First-principles data

Within constrained RPA (on PBEsol's bands without spin), monoclinic CuBrCl (No. 8) is found to have a cRPA Hubbard U for the frontier d bands of 2.1 eV, a correlation strength U/W of the frontier d bands from constrained RPA of 2.16 and an interionic electron-transfer cost normalised to the hopping-induced spread of the orbitals of 2.21.